Calculated properties

formula; system; method; remark; quadrupole coupling C_Q of ¹⁷O [MHz]; field-gradient asymmetry η
a-InGaZnO4 (low density, 4.75 g/cc); "O atom (bonded to 2 In and 1 Ga; to 2 In, 1 Ga and 1 Zn without the defect; 3.16 Å from the defect) at an O vacancy holding two H (charge +2; as one H on metal and a hydroxyl; the missing O was bonded to 1 In and 3 Zn; nearest metals Zn at 1.9 Å, In at 1.9 Å, Zn at 2.0 Å, Zn at 3.1 Å and Zn at 3.2 Å)"; r²SCAN; "such values missed their lab check; a learned potential made the glass"; 4.87; 0.25